First-principles data

TaNbNi (Fmmm), neutral Ta vacancy, 36-atom simulation cell, with respect to the elemental phases; PBEsol; defect formation energy: 3.36 eV
CuPtBiS$_3$ (P2$_1$2$_1$2$_1$); HLE17; calculated widest gap near the Fermi level: 0.888 eV; calculated gap between filled and empty levels: 0.888 eV
RuIr$_4$(100) slab (I4/m), 9.0 Å slab; HSE06; work function: 5.17 eV
GeSSe (P2$_1$/c); PET-OMat-S+D3(BJ) (machine-learned potential); bulk modulus: 18 GPa
CaY2Se4 (Imma); PET-OMAD-S (machine-learned potential); energy of formation: -1.94 eV/atom
Pt$_3$Ni$_5$GeSi$_3$ (Pm), neutral Pt vacancy (10-fold site), 24-atom simulation cell, with respect to the elemental phases; HSE06 (remark: doubtful: it includes the strain energy of another functional's geometry); defect formation energy: 1.72 eV
V8Mo (I4/mmm), (100) surface, 8.9 Å film; PBEsol; density of states within about 0.2 eV of the Fermi level: 1.225 states/eV per atom
LiInSe$_2$(10$\bar{1}$0) slab (R$\bar{3}$m), 6.7 Å slab; LDA (remark: doubtful: it includes the strain energy of another functional's geometry); surface energy: 0.56 J/m2
InGa$_3$AlSb$_5$(010) slab (Cm), 6.6 Å slab; r2SCAN+D3(BJ); ionization energy: 4.90 eV
Sr$_2$MgZn$_4$Si$_3$ (P$\bar{4}$m2), neutral Sr vacancy, 30 atoms/cell; PBEsol; density of states within about 0.4 eV of the Fermi level: 0.298 states/eV per atom
YPd$_2$Zn$_4$(100) slab (P4$_2$/mnm), 7.3 Å slab; r2SCAN+D3(BJ)-ATM (remark: doubtful); density of states within about 0.2 eV of the Fermi level: 0.549 states/eV per atom
CaSiO$_3$ (Cmcm); HSE06; mean electron mass: 0.67 m_e
Fe$_2$Pd$_6$Ag, (001) thin film, thickness: approx. 8 Å, indexing: ordered cell, substitution: Co for outermost Fe; HSE06; net moment: 0.68 μB/atom
SrRuSi3 (I4mm); r2SCAN+D3(BJ)-ATM; density of states within about 0.4 eV of the Fermi level: 0.471 states/eV per atom
ZrTiSn (P4/nmm), Ta replacing Zr, 1/8 substitution; r2SCAN; density of states within about 0.4 eV of the Fermi level: 0.860 states/eV per atom
chalcopyrite-type CuPN$_2$, Sn replacing Cu, 1/8 substitution; r2SCAN; lattice constant a: 4.585 Å; lattice constant c: 7.631 Å; mean distance from the doped site to its 4 nearest neighbours: 2.337 Å; change in volume per atom: 5.108 %
YHBrI (P6$_3$mc), S replacing Br, 1/8 substitution; r2SCAN+D3(BJ); lattice constant a: 3.908 Å; lattice constant c: 14.63 Å; mean distance from the doped site to its 6 nearest neighbours: 2.760 Å; change in volume per atom: -0.782 %
Y$_3$Ni$_2$Si$_2$(100) slab (Immm), 10.0 Å slab; r2SCAN; surface energy: 1.59 J/m2
Co2FeSi (P4/mmm), Ni substituting for Fe, 1 in 8; PBEsol; lattice constant a: 3.863 Å; lattice constant c: 2.858 Å; mean distance from the doped site to its 8 nearest neighbours: 2.442 Å; change in volume per atom: -0.390 %
NbMo2Al8, (100) film, about 14 Å thick (on the ordered crystal's own axes), with Ti for the outermost Al; r2SCAN; work function: 3.71 eV
Rh$_2$Sn(110) slab (Pnma), 6.7 Å slab; r2SCAN; work function: 4.47 eV
Ti$_3$MoCo$_2$Cu$_2$ (P4mm), neutral Mo vacancy, 32 atoms/cell; PBEsol; largest shift of a host atom: 0.119 Å
Zr$_2$SnSiTe$_2$ (P$\bar{4}$m2), neutral Sn vacancy, 24-atom simulation cell, with respect to the elemental phases; r2SCAN; defect formation energy: 1.89 eV
Cs2TlSb (Imm2), (100) surface, 9.2 Å film; PET-OMAD-S+D3(BJ) (machine-learned potential); surface energy: 0.47 J/m2
VMn$_2$Zn (P4/mmm); PBEsol (remark: doubtful); volume: 12.0 Å³/atom
AgCu$_4$F$_8$ (C2/m), neutral Ag-on-Cu antisite (site 1 of 2), 26-atom simulation cell, with respect to the elemental phases; PBEsol; defect formation energy: 0.85 eV
Cr3C (Pnma), (001) surface, 4.5 Å film; HSE06; calculated band gap: 0.00 eV
HfV$_2$MoO$_{10}$ (Pmn2$_1$), Nb replacing vanadium (site 2 of 2), 1/4 substitution; PBEsol; substitution energy: -0.48 eV
Ru$_2$Al$_3$ (I4/mmm), Mo replacing Ru, 1/10 substitution; revTPSS; density of states within about 0.4 eV of the Fermi level: 0.322 states/eV per atom
KPF$_6$(11$\bar{2}$0) slab (R$\bar{3}$), 14.6 Å slab; r2SCAN+D3(BJ)-ATM; calculated smallest direct gap: 8.592 eV
VW$_5$Mo$_6$ (Immm), Nb replacing Mo (next to 2 V and 6 W), 1/12 substitution; PET-OMAD-S (machine-learned potential); substitution energy: 0.00 eV
Ta$_2$V (P4/mmm); PBEsol; bulk modulus: 202 GPa